DFT results

Compound & Case & Method & Remark & Stable charge with the Fermi level at the VBM of monoclinic HfO2 [e] & Stable charge with the Fermi level at the CBM of monoclinic HfO2 [e] \\
\hline
vacant O site near the interface of (001)-oriented monoclinic HfO2 on amorphous SiO2 & site 3.5 Å inside monoclinic HfO2, counted from interface 2, coordinated to 3 Hf & r²SCAN & one site in one model; shallow levels aren't counted; the defect moves or rebonds away from this site; a nearby site is lower; a lower state of another sort isn't counted & 2 & -1 \\